| crystal | symmetry | case | functional | remark | result |
|---|---|---|---|---|---|
| Si(100)-(2×1), with one Br on each dimer atom, after replacing 0.8 Br per nm² by F | - | 1.18 nm² cell | r2SCAN+rVV10 | - | Bader charge state (average net charge) of newly added F attached to 1 Si -0.88 e; mean F-Si bond length for added F bonded to 1 Si 1.601 Å |
| diffusive transport of molybdenum along the Σ3[1-10](112) symmetric tilt GB in tungsten (bcc) | - | - | RPBE | the same calculation in r2SCAN missed its lab check | energy barrier for migration along [1-10] of the pair formed by Mo on a W site and a W vacancy 1.56 eV; energy barrier for migration along [11-1] of the pair formed by Mo on a W site and a W vacancy 1.36 eV |
| amorphous InGaZnO_x (In/Ga/Zn molar ratio 2/1/3) | - | In atom (neighbours O at 2.10, 2.12, 2.19, 2.22, 2.22 and 2.29 Å; nearest metal Zn at 2.97 Å; 5.39 Å from the defect) at an O vacancy holding one H (charge 0; as H on metal; the missing O was bonded to 1 In and 2 Zn; nearest metals Zn at 1.9 Å, In at 2.2 Å, Zn at 2.2 Å, In at 2.8 Å and Zn at 3.1 Å) | HSE06 on r2SCAN geometries | not checked against measurements; a learned potential made the glass; it may ionize in a larger cell; this method's Ga and In couplings were 30 to 70% too small in two measured radicals; the isotropic part lacks core polarization; this form is never the stable one in HSE06 | isotropic ¹¹⁵In HFCC 74.5 MHz; ¹¹⁵In hyperfine coupling tensor principal component (smallest in magnitude) 71.7 MHz; middle eigenvalue of the In-115 hyperfine matrix (ordered by magnitude) 72.0 MHz; largest-magnitude principal value of the ¹¹⁵In hyperfine tensor 79.8 MHz |
| reaction CO* → C* + O* on Al-terminated RuAl(100) precovered with 11.2 CO per nm² | - | simulation cell of 1.07 nm² in the surface plane | r2SCAN+rVV10//rev-vdW-DF2 | the same calculation in rev-vdW-DF2 missed its lab check on clean surfaces' barriers; an adsorbed state may be short-lived; the layer rearranges into a higher form than its reference, and a lower one may exist; the surface itself rearranges | transition-state energy relative to the separately adsorbed products 1.61 eV |
| o-HfO2 | Pca21 | (F_O–V_O) defect complex, charge 0, spin 1/2, on the O site with 3 Hf at a mean 2.10 Å and the O site with 4 Hf at a mean 2.18 Å, about C1 symmetry, nucleus: Hf with 7 O at 2.04 to 2.27 Å, 3.49 Å from the atom with the most spin | PBEsol on HSE06 geometries | the electron may be partly the host's own | site spin magnetisation (Voronoi-cell integration) 0.009 electrons |
| Fe at the coincidence interface of Mo(110) with O-terminated α-quartz SiO2(0001) | - | most stable site, one solute atom per 1.19 nm², matched at 17:6 surface cells, rotated by 4.7°, SiO2 strained by -0.9% and -4.3% | DFT (r2SCAN) | an idealized interface, with no sites tried inside the SiO2; the partner has distorted | closest Fe-O separation at the solute atom 2.02 Å; closest Fe-Mo separation at the solute atom 2.54 Å; QTAIM charge of the Fe solute 0.23 e; Hirshfeld magnetic moment of the Fe solute 2.83 μB; atomic volume of the Fe solute (Voronoi) 14.6 Å^3 |
| F/Rh(111) with 4.0 F atoms nm⁻² adsorbed on the originally clean surface | - | reaction HF(g) → F(surface) + 1/2 H2(g), lateral cell area of 0.75 nm² | rev-vdW-DF2//r2SCAN+rVV10 | r2SCAN+rVV10 missed its lab check; r2SCAN+rVV10's magnetism here may be an artefact | average ΔE of reaction over the coverage range from zero to the present coverage 0.13 eV |
| rutile GeO2 | - | (Al_Ge–Si_Ge) defect complex, charge -1, atom: O with 1 Si at 1.76 Å, 1 Ge at 1.88 Å and 1 Al at 1.89 Å, 1.8 Å from the defect | HSE06 ΔSCF on r2SCAN geometries | such values missed their lab check | E_B(O 1s) − E_B(O 1s, perfect crystal) -0.66 eV |
| O vacancy with added NH near the interface of orthorhombic HfO2(100) on amorphous SiO2 | - | 0.3 Å from interface 1, on the orthorhombic HfO2 side | hybrid DFT (HSE06) | one site in one model; a metastable level; the passivant doesn't stay bonded at the defect; a nearby site is lower; a lower state of another sort isn't counted; includes a wider rearrangement of the stack; its depth differs with its charge; this method missed its lab check | Fermi energy, from the orthorhombic HfO2 VBM, at which charge states +3 and +2 are equally stable 2.12 eV |
| amorphous ternary oxide containing indium and zinc in a mole ratio of 1 to 3 | - | Zn atom (bonded to 4 O and 1 H; to 4 O without the defect; 2.24 Å from the defect) at interstitial H (charge -1; as H on metal; nearest metals Zn at 1.7 Å, In at 1.9 Å, Zn at 2.2 Å, In at 2.5 Å and Zn at 2.9 Å) | HSE06 on r2SCAN geometries | such values missed their lab check; a learned potential made the glass; usually not the lowest form at this charge | ⁶⁷Zn quadrupolar coupling constant C_Q -13.8 MHz |
| individual Re atom on the (110) surface of Mo | - | - | RPBE | the same calculation in r2SCAN+rVV10 missed its lab check on metal adatoms | adsorption energy relative to the free atom (negative = bound) -5.847 eV |
| beta-Si3N4 | - | Bi_Si, charge 0, spin 1/2, about Cs symmetry, nucleus: Si with 4 N at 1.69 to 1.76 Å, 3.97 Å from the atom with the most spin | DD-PBE0 on HSE06 geometries | this charge is never the stable one | site spin magnetisation (Voronoi-cell integration) 0.005 electrons |